ωB97M-V//ωB97X-D3(BJ) gives gaseous IrMeF2 (name: difluoro(methyl)iridium) (remark: not checked against measurements) a VIE of 9.92 eV, an adiabatic ionization potential of 9.85 eV, a vertical electron affinity (VEA) of 1.88 eV, an adiabatic electron affinity of 2.24 eV and a VDE (anion) of 2.46 eV.

B2GP-PLYP-D3(BJ)//ωB97X-D3(BJ) gives gaseous BH(NMe2) (name: (dimethylamido)hydridoboron) (remark: not checked against measurements) a VIE of 7.51 eV and an adiabatic ionization potential of 6.31 eV.

B2GP-PLYP-D3(BJ)//ωB97X-D3(BJ) predicts that gaseous SnF4(PMe3) (name: tetrafluoro(trimethylphosphine)tin) (remark: not checked against measurements) has a VIE of 10.53 eV, an adiabatic ionization potential of 8.97 eV, an adiabatic electron affinity of 1.23 eV and a VDE (anion) of 2.69 eV.

r2SCAN-D4//ωB97X-D3(BJ) predicts that gaseous CF3Cl (name: chlorotrifluoromethane) (remark: this method's mean absolute error is over its lab check's limit) has a VIE of 12.71 eV.

r2SCAN-D4//ωB97X-D3(BJ) predicts that gaseous GaMe(PH3) (name: methyl(phosphine)gallium) (remark: not checked against measurements) has a VIE of 7.24 eV and an adiabatic ionization potential of 6.76 eV.

r2SCAN-D4//ωB97X-D3(BJ) predicts that gaseous HNiPr2 (name: diisopropylamine) (remark: this method's mean absolute error is over its lab check's limit) has a VIE of 8.15 eV.

r2SCAN-D4//ωB97X-D3(BJ) gives gaseous AlF(OH) (name: fluoro(hydroxo)aluminium) (remark: not checked against measurements) a VIE of 8.93 eV, an adiabatic ionization potential of 8.08 eV, a vertical electron affinity (VEA) of 1.22 eV, an adiabatic electron affinity of 1.47 eV and a VDE (anion) of 1.74 eV.

PBE0-D3(BJ)//ωB97X-D3(BJ) predicts that gaseous P(NH2)2 (name: diamidophosphorus) (remark: not checked against measurements) has a VIE of 6.87 eV, an adiabatic ionization potential of 6.11 eV, an adiabatic electron affinity of 0.20 eV and a VDE (anion) of 0.63 eV.

CCSD(T)//ωB97X-D3(BJ) predicts that gaseous RuF2(CO)2 (name: dicarbonyldifluororuthenium) (remark: not checked against measurements; a ground state's spin is unsure) has a VIE of 10.19 eV, an adiabatic ionization potential of 9.10 eV, a vertical electron affinity (VEA) of 1.83 eV and an adiabatic electron affinity of 3.39 eV.

PBE0-D3(BJ)//ωB97X-D3(BJ) gives gaseous In(SH)2 (name: bis(sulfanyl)indium) (remark: not checked against measurements) a VIE of 8.05 eV, an adiabatic ionization potential of 7.18 eV, a vertical electron affinity (VEA) of 2.00 eV, an adiabatic electron affinity of 2.53 eV and a VDE (anion) of 2.86 eV.

r2SCAN-D4//ωB97X-D3(BJ) predicts that gaseous Rh(CO)(PH3) (name: carbonyl(phosphine)rhodium) (remark: not checked against measurements) has a VIE of 7.30 eV, a vertical electron affinity (VEA) of 1.13 eV, an adiabatic electron affinity of 1.62 eV and a VDE (anion) of 1.89 eV.

ωB97M-V//ωB97X-D3(BJ) predicts that gaseous TaBr2 (name: tantalum dibromide) (remark: not checked against measurements; a ground state's spin is unsure) has a VIE of 7.91 eV, an adiabatic ionization potential of 7.58 eV, a vertical electron affinity (VEA) of 1.73 eV, an adiabatic electron affinity of 1.89 eV and a VDE (anion) of 1.94 eV.

CCSD(T)//ωB97X-D3(BJ) gives gaseous Ti(OMe)3 (name: trimethoxotitanium) (remark: not checked against measurements; a large triples correction) a VIE of 6.80 eV.

PBE0-D3(BJ)//ωB97X-D3(BJ) gives gaseous Ga(OH)3 (name: trihydroxogallium) (remark: not checked against measurements) a VIE of 11.28 eV, an adiabatic ionization potential of 10.68 eV, an adiabatic electron affinity of 0.58 eV and a VDE (anion) of 1.97 eV.

CCSD(T)//ωB97X-D3(BJ) gives gaseous TaClBr2 (name: dibromochlorotantalum) (remark: not checked against measurements; a ground state's spin is unsure) a VIE of 7.50 eV, an adiabatic ionization potential of 7.30 eV, a vertical electron affinity (VEA) of 1.38 eV and an adiabatic electron affinity of 1.61 eV.

ωB97M-V//ωB97X-D3(BJ) gives gaseous SiCl2(CO) (name: carbonyldichlorosilicon) (remark: not checked against measurements) a VIE of 9.62 eV, an adiabatic ionization potential of 8.83 eV, a vertical electron affinity (VEA) of 0.30 eV, an adiabatic electron affinity of 1.27 eV and a VDE (anion) of 1.93 eV.